Calculated properties

With r2SCAN+rVV10, we obtain for MgGeO$_{3}$(110)/Ga$_{2}$Te$_{5}$(121) a work of separation of 0.60 J/m2, a shortest interatomic distance across the interface of 1.96 Å and an interface dipole Δ of -0.50 eV. Calculations on Ti$_{5}$Se$_{4}$(110)/Mg(0001) with r2SCAN+rVV10 yield a work of separation of 0.80 J/m2, a shortest interatomic distance across the interface of 2.82 Å and a Φ(film) − Φ(substrate) of -0.24 eV.